Within transition-state theory on RPBE with r2SCAN+rVV10's prefactor, a single Mn atom adsorbed on Ru(0001) with a monolayer of H in the fcc hollow sites (remark: the same calculation in r2SCAN+rVV10 missed its lab check on barriers) is found to have a site-to-site jump frequency per path along the easiest direction at 25 °C of 4.5e+08 s⁻¹, a site-to-site jump frequency per path along the easiest direction at 100 °C of 2.7e+09 s⁻¹, a site-to-site jump frequency per path along the easiest direction at 250 °C of 2.1e+10 s⁻¹ and a site-to-site jump frequency per path along the easiest direction at 400 °C of 6.7e+10 s⁻¹. Within transition-state theory on PBEsol with r2SCAN+rVV10's prefactor, the Ru monomer on Cu(111) with a quarter of the first-layer atoms replaced by Si (remark: not checked against measurements; functionals disagree on its spin; the added element's arrangement is assumed) is found to have a site-to-site jump frequency per path along the easiest direction at 25 °C of 2.4e-12 s⁻¹, a site-to-site jump frequency per path along the easiest direction at 100 °C of 1.8e-07 s⁻¹, a site-to-site jump frequency per path along the easiest direction at 250 °C of 0.066 s⁻¹ and a site-to-site jump frequency per path along the easiest direction at 400 °C of 79 s⁻¹.